{"compound": "low-density amorphous InGaZnO4 (5.53 g/cm³)", "system": "In atom (neighbours O at 2.07, 2.07, 2.08 and 2.10 Å; nearest metal Zn at 3.09 Å; 2.3 Å from the defect) at an O vacancy holding one H (charge 0; as H on metal; the missing O was bonded to 3 In and 1 Ga; nearest metals In at 1.9 Å, Zn at 2.1 Å, In at 2.3 Å, Ga at 3.0 Å and Ga at 3.5 Å)", "method": "LAK on r²SCAN geometries", "remark": "not checked against measurements; a learned potential made the glass; the isotropic part lacks core polarization; this form is never the stable one in HSE06", "a_iso(¹¹⁵In) [MHz]": 400, "smallest-magnitude principal value of the ¹¹⁵In hyperfine tensor [MHz]": 390, "principal hyperfine parameter Aii of ¹¹⁵In (second largest in magnitude) [MHz]": 393, "¹¹⁵In HFCC (largest-magnitude principal component) [MHz]": 417}